Computed values

MgZrPdZn(110) (space group F-43m, no. 216), 13.7 Å thick; WC; WF: 3.44 eV
Sc3Zr (space group P4/mmm, no. 123); PET-OMat-S (machine-learned potential); K0: 57 GPa